DFT results

La₆Rh₂CoPt (R3, #146), Rh-site Pd (Pd_Rh) (next to 1 Co and 6 La), 1 in 8 | r2SCAN | density of states within about 0.4 eV of the Fermi level: 0.720 states/eV per atom
WMoSiGe3 (Amm2), neutral Si-on-W antisite, 36-atom cell | r2SCAN | density of states within about 0.4 eV of the Fermi level: 0.287 states/eV per atom